## Pt₂NiTe₃ in C2/m
MACE-MPA-0 (machine-learned potential) results
remark: without LO-TO splitting
maximum zone-center phonon frequency (no LO-TO splitting): 210 cm-1

## Ga₃Al₂P₅(010) slab in Cm, film 3.8 angstroms in thickness
LDA results
surface formation energy: 0.8 J m⁻²

## Mo3Se5Te in Cm, sheet, 1 layer
r²SCAN results
remark: doubtful: it includes the strain energy of another functional's geometry
E_form: -0.7 eV per atom

## VNbO₄(100) slab in P4̄2₁m, film 4.7 angstroms in thickness
GGA-PBEsol results
mean density of states in a window of roughly ±0.2 eV centred on EF: 0.470 states/eV per atom
spin polarization near EF: 97.60 %
maximum atom-resolved spin moment: 1.286 Bohr magnetons